DFT results

At the r2SCAN+rVV10 level, hexagonal BiPtRa in P6̄m2, #187 shows a cell volume per atom of 32.4 Å^3/atom.
According to r²SCAN, tetragonal BeLi₆O₄ in P4₂/nmc, #137 has a cell volume per atom of 7.8 Å^3/atom.